First-principles data

LAK with a full core hole on r²SCAN geometries predicts that a hydroxyl's O at interstitial H (charge +1) in low-density amorphous structure of InGaZnO4 at 5.24 grams per cubic centimetre (remark: such values missed their lab check; a learned potential made the glass; some sites aren't minima in HSE06; some sites include a lasting rearrangement of the glass) has a mean O K-edge absorption centroid energy of the 5 O atoms bonded to 1 In and 1 Ga (window 528–548 eV, broadening 1 eV, energy scale calibrated to the measured peak of ZnO) of 539.46 eV, an O K-edge XAS centroid (528–548 eV, 1 eV broadening, calibrated to the measured ZnO peak, averaged over the 3 O sites bonded to 1 In, 1 Ga and 1 Zn) of 539.28 eV, an O K-edge NEXAFS centroid position (528 to 548 eV, broadened by 1 eV, energy axis calibrated on the experimental ZnO peak, mean of the 3 absorbing sites with a first coordination shell of 3 Zn) of 539.21 eV, an E_onset(defect) − E_onset(defect-free) for the O K edge of the same atom, averaged over 36 sites of 1.98 eV and a change in onset energy of an atom's O K-edge absorption on introducing the defect, lowest of 36 sites of 1.26 eV.
r²SCAN predicts that cleavage on the (101) plane of SiO2 (silicon dioxide) in P4_12_12 (α-cristobalite structure, cut between atomic planes 0.43 Å apart, with O outermost on both sides) (remark: on a k-mesh that may miss the band edges) has a calculated Eg with the two halves rigidly pulled apart by 1.4 Å of 1.06 eV, a calculated Eg with the two halves rigidly pulled apart by 1.9 Å of 0.48 eV, a calculated Eg with the two halves rigidly pulled apart by 2.6 Å of 0.15 eV and a calculated Eg with the two halves rigidly pulled apart by 3.6 Å of 0.04 eV.
LAK on r²SCAN geometries gives a Ga atom (bonded to 5 O at 1.87 to 2.09 Å) in non-crystalline In-Ga oxide of metal composition In:Ga = 1:2 (quenched sample no. 4, free of defects) (remark: such values missed their lab check; a learned potential made the glass) a ⁷¹Ga quadrupole coupling C_Q (eQV_zz/h) of 10.0 MHz.
r²SCAN on HSE06 geometries predicts that the Mg-Ti pair (Mg_{Si}–Ti_{Si}) in 4H-silicon carbide in P6_3mc (4H polytype, charge -1, spin 1/2, on the quasi-cubic site of Si and the quasi-cubic site of Si, about C1 symmetry, nucleus: Si with 4 C at 1.85 to 1.89 Å, 1.85 Å from the atom with the most spin, mean of 2 alike) has an integrated spin magnetization in the atom's Voronoi volume of 0.002 electrons.
HSE06 on r²SCAN geometries gives an O atom (bonded to 3 In and 1 Ga; 2.38 Å from the defect) at an O vacancy holding two H (charge +2; as one H on metal and a hydroxyl; the missing O was bonded to 2 In and 1 Ga; nearest metals Ga at 1.8 Å, In at 2.0 Å, In at 2.3 Å, In at 3.2 Å and In at 3.5 Å) in amorphous In-Ga-Zn oxide (In:Ga:Zn = 10:1:1) (remark: such values missed their lab check; a learned potential made the glass; the sign means little, as η is near 1) a NQCC C_Q for ¹⁷O of 2.98 MHz.
HSE06 on r²SCAN geometries gives a Ga atom (bonded to 4 O; 3.88 Å from the defect) at an O vacancy holding one H (charge -1; as H on metal; the missing O was bonded to 4 Zn; nearest metals Zn at 1.6 Å, Zn at 1.7 Å, Zn at 1.7 Å, Zn at 2.2 Å and Zn at 3.5 Å) in non-crystalline Ga-Zn oxide of metal composition Ga:Zn = 1:5 (remark: such values missed their lab check; a learned potential made the glass; metals trap two of the electrons, and in HSE06 such forms are almost never as stable as charge +1) a ⁷¹Ga quadrupole coupling C_Q (eQV_zz/h) of 29.6 MHz.
r²SCAN with half a core hole predicts that an O atom (neighbours Ga at 1.85 Å (which has 5 O), In at 2.04 Å (6 O), In at 2.24 Å (6 O)) in non-crystalline In-Ga oxide of metal composition In:Ga = 1:5 (quenched sample no. 2, free of defects, convolved with a 1 eV broadening function, energies calibrated on the observed peak of ZnO) (remark: such values missed their lab check; a learned potential made the glass) has a rising-edge energy at 0.25 Mb in the O K-edge absorption spectrum of 531.72 eV, an E_centroid (O K-edge XAS, 528–548 eV) of 538.74 eV, an energy of the 1st of 3 peaks in the oxygen K-edge X-ray absorption spectrum of 534.5 eV, an O K-edge XAS peak position (peak 2 of 3) of 537.8 eV and an energy position of peak 3 of 3 in the O K-edge absorption spectrum of 539.6 eV.
r²SCAN predicts that an interstitial Co atom in CuAu-I Ga0.5Al0.5As (ordered alloy) has a Bader charge of the Co atom in charge state +1 of 0.28 e, a Bader charge of the Co atom in charge state 0 of 0.07 e and a Bader charge of the Co atom in charge state -1 of -0.22 e.
r²SCAN gives Si-doped Σ11 (113)[1-10] symmetric tilt grain boundary in bcc W (most stable interstitial segregation site, A = 1.00 nm² per solute atom) (remark: this method missed its lab check) a ΔE_seg (bulk W substitutional reference, negative = exothermic segregation) of -1.12 eV.
harmonic transition-state theory on RPBE//rev-vdW-DF2 predicts that Ru(C2H5)Cp(CO)2_ads → Ru(C2H4)Cp(CO)2_ads + H_ads on Ru(10-15) precovered with 8.9 nm⁻² NH (periodic surface cell of 1.69 square nanometres) (remark: may be too fast, as any rise to the separated fragments isn't counted; the reactant is unbound in this method, so this means little) has a decadic logarithm of the forward rate coefficient in s⁻¹ at 200 °C of 3.7, a decadic logarithm of the forward rate coefficient in s⁻¹ at 300 °C of 5.2 and a decadic logarithm of the forward rate coefficient in s⁻¹ at 400 °C of 6.3.
RPBE//rev-vdW-DF2 predicts that the reaction Ir(MeCp)(cod)* → Ir(cod)* + (MeCp)* on Ir(111) precovered with 1.2 (MeCp) per nm² (1.61 nm² cell, cod: 1,5-cyclooctadiene) (remark: the path may rise further; any barrier to entering the layer is left out; only an estimate, as no saddle converged) has a transition-state energy relative to the gas-phase reactant of 2.69 eV.
r²SCAN ΔSCF on r²SCAN+rVV10 geometries gives a surface Co atom (bonded to 9 Co, and to C and O of the adsorbate; level with the adsorbate-free surface's top heavy atom; one of 2 alike) beside intact adsorbed CoCp(CO)2 on bare Co(0001) slab (at a coverage of 1.19/nm²) (remark: its lab check passed, but had no case like this; about the mean of a spin-split line) a Co 2p3/2 binding energy shift relative to the substrate peak of -0.02 eV, a Co 2p3/2 CLS in the initial-state approximation, relative to the substrate peak of -0.09 eV and a final-state (screening) contribution to the Co 2p3/2 binding energy shift from the substrate line of 0.07 eV.
HISS predicts that the Al-Al pair (Al_{Hf}–Al_{Hf}) in baddeleyite-type hafnia (spin state with total moment 1 μB for defect charge -1 and 0 μB for defect charge -2, metastable form of the defect at charge -1) (remark: one charge is never the lowest (negative U); such barriers missed their lab check, and real ones can be far lower) has a height of the crossing point above the initial-state minimum in the configuration coordinate diagram, electron capture at q = -1 of 1.81 eV and a non-radiative electron-capture barrier by Marcus theory, starting from charge state -1 of 2.36 eV.
r²SCAN-D4/SMD//B3LYP-D4 gives the wet-etch step in which aqueous NH2O⁻ breaks the SiF2-Si bond on a Si(100)-like edge of the H-capped Si10 cage (3 additional explicit H₂O, etchant at 1 mol L⁻¹, associative reaction path) (remark: this method missed its lab check) a G(first intermediate, adduct) − G(separated reactants) at 25 °C of -43.8 kJ/mol, a G_rel(TS2) at 25 °C (Si–O bond making, isolated reactants = 0) of -12.0 kJ/mol, a relative Gibbs energy of the adduct INT2 (25 °C, separated reactants as zero) of -21.9 kJ/mol, a Gibbs energy ΔG at 25 °C of the third intermediate (an adduct) referenced to infinitely separated reactants of -46.8 kJ/mol, a G(INT4) − G(separated reactants), bond broken, new group on the center, 25 °C of -55.6 kJ/mol and a TS5 Gibbs free energy w.r.t. reactants at infinite separation (H transfer, 25 °C) of -60.7 kJ/mol.
r²SCAN+rVV10 gives a slab of Pca2_1 Hf0.5Zr0.5O2(111) in contact on both sides with the (111) surface of short-circuited rhodium electrodes (6 cation planes thick, ordered alloy, fcc Rh strained to fit the film, abrupt single-domain model, polarization counted from cubic fluorite, with 1 O removed for each outermost cation at its top interface, polarized away from the top interface, at the interface that the polarization points toward) (remark: not checked against measurements) a number of contacts from film Hf to electrode Rh, normalized by interface area of 13.3 per nm², a length of the shortest contact between hafnium in the film and rhodium in the electrode of 2.88 Å and an average Hf(film)–Rh(electrode) contact distance of 3.22 Å.
RPBE on r²SCAN+rVV10 geometries predicts that one V atom on free-standing monolayer 1H-MoSe2 with two neighbouring empty Se columns (remark: not checked against measurements; leaving the opening costs more) has a through-sheet diffusion barrier from where the atom lands of 0.87 eV and an energy barrier for passing through the monolayer from its lowest-energy site of 0.67 eV.
LDA on r²SCAN+rVV10 geometries predicts that a polar o-phase (Pca21) ZrO2 (101) film with 8 layers of metal ions and vacuum on both sides (P ∥ c, 1×2 cell, 1 O²⁻ moved (P− face → P+ face) per 74 Å²) (remark: not checked against measurements; the bare film is only metastable) has a total-energy difference from the pristine slab per charge pair introduced at the surfaces (negative = stabilizing) of -1.473 eV.
rev-vdW-DF2 gives Ni(iPr-amd)2 adsorbed on Ni/Si-terminated NiSi(111) precovered with 0.6 iPr-amd per nm² (1.54 nm² cell, iPr-amd: N,N'-diisopropylacetamidinate) (remark: this method missed its lab check on clean surfaces; the surface itself rearranges; it binds differently on the clean surface) a ΔE_ads relative to the clean surface (positive = weaker adsorption) of 1.06 eV.
PBEsol predicts that diffusion of the pair of substitutional Ta and a vacancy on Al sites along the Σ5 (310)[001] symmetric tilt grain boundary in CsCl-type IrAl (remark: not checked against measurements) has a migration energy barrier in the [001] direction of 3.01 eV, a migration energy barrier in the [1-30] direction of 5.35 eV, a minimum migration barrier over directions, relative to the bulk value of -1.20 eV and a migration barrier in the easiest direction minus the bulk's, plus the segregation energy of -2.42 eV.
r²SCAN molecular dynamics gives the recoil ejection of SiF from the surface of (110)-oriented Si slab terminated with one H per top atom and then given 0.8 F-for-H substitutions per nm² (one run with SiF recoiling as a unit at an initial 10.1 eV along the outward normal, bound to the surface by 3 Si–Si bonds, its Si starting 1.31 Å below the uppermost atom, 1.25 nm² supercell at 0 K) a maximum retarding force on the recoiling SiF fragment of 4.21 eV/Å, an upward displacement of the SiF at maximum restoring force of 1.11 Å, a SiF desorption angle, measured from the normal as it comes clear of 39 degrees, an E_trans,∥(SiF) on clearing the surface of 0.40 eV, a rotation-vibration kinetic energy of the SiF fragment as it breaks free of the surface of 0.58 eV and a slab kinetic energy at the moment of SiF escape of 0.80 eV.
r²SCAN molecular dynamics gives the recoil ejection of MgCl from the surface of MgO(100) with each replaced O exchanged for 2 Cl, 0.7 per nm², starting from the bare surface (single trajectory, E_recoil = 15.18 eV, MgCl with its bridging ligands kicked collectively along the outward normal, 4 Mg–O + 3 Cl–Mg bonds to the surface, Mg depth 2.45 Å below the top atom, cell area 1.41 nm², 0 K) a backward pull on the MgCl unit 68.51 fs into the trajectory of 2.69 eV/Å, a backward pull on the MgCl unit 85.85 fs into the trajectory of 1.98 eV/Å, a backward pull on the MgCl unit 106.07 fs into the trajectory of 1.46 eV/Å and a backward pull on the MgCl unit 135.38 fs into the trajectory of 0.57 eV/Å.
r²SCAN+rVV10 predicts that a free-standing (110)-oriented anatase TiO2 film (I41/amd, 12 cation layers thick) (1 HF adsorbed on each surface per 25 Å² cell) (remark: not checked against measurements) has a mean d(cation–F) for 1-coordinate F at the surface of 1.76 Å, a mean q_Bader of surface F bound to 1 cation of -0.61 e, an average bond length of 2-fold coordinated surface O of 1.85 Å, an average net atomic charge (Bader) of surface oxygen with 2 cation neighbors of -1.10 e, an average bond length of 3-fold coordinated surface O of 1.95 Å and an average net atomic charge (Bader) of surface oxygen with 3 cation neighbors of -1.18 e.
LAK on r²SCAN geometries predicts that an In atom (with a share of the trapped electrons; neighbours O at 2.10, 2.16 and 2.29 Å; nearest metal In at 2.99 Å; 2.49 Å from the defect) at interstitial H (charge -1; as a hydroxyl; nearest metals In at 2.5 Å, In at 2.6 Å, Ga at 2.6 Å, In at 2.6 Å and In at 2.8 Å) in amorphous multicomponent oxide with In, Ga and Zn cations in a mole ratio of 3:2:1 (remark: such values missed their lab check, which had only other elements; a learned potential made the glass; it may ionize in a larger cell; metals trap two of the electrons, and in HSE06 such forms are almost never as stable as charge +1) has a ¹¹⁵In C_Q of 330 MHz and a ηQ of 0.51.
RPBE on r²SCAN geometries predicts that a recoiling Ga atom in GaSb (gallium antimonide) in F-43m (6.91 eV PKA bonded to 4 Sb, 144-atom supercell, 0 K, recoil along [0.34 0.92 -1], 49° from the direction to a bonded neighbor, impact parameter 1.1 Å relative to the Ga atom 4.2 Å ahead, single trajectory) (remark: not checked against measurements) has a maximum potential energy along the trajectory relative to the perfect crystal of 5.22 eV.